{"formula": "AuNaS", "sg": "Cmcm, no. 63", "xc": "PET-OMAD-S (machine-learned potential)", "remark": "without LO-TO splitting", "ω_max(Γ) [cm-1]": 352}
{"formula": "MgGeAs2", "sg": "I-42d, no. 122", "case": "at 2 GPa", "xc": "GLLB-SC", "CBM effective mass [m0]": 0.12}
{"formula": "C10H16N2O2", "sg": "P-1, no. 2", "case": "at 1 GPa", "xc": "rVV10", "remark": "doubtful: the cell isn't fully relaxed; without LO-TO splitting", "ω_max(Γ) [cm-1]": 3331}
{"formula": "Sr3Sb2O8", "sg": "R-3m, no. 166", "xc": "MACE-MPA-0 (machine-learned potential)", "cell volume per atom [Å³ per atom]": 16.4}